Calculated properties

Within r²SCAN, neutral V_N in willemite-II Si3N4 (28-atom cell, N-rich) is found to have an E_f of 5.98 eV.
Neutral As_Ga (next to 2 As and 2 P) in Ga3PAs2 in Imm2 (30-atom cell, from the pure elements) was studied in r2SCAN+D3(BJ)-ATM (remark: doubtful: it includes the strain energy of another functional's geometry), where its E_f equals 2.57 eV.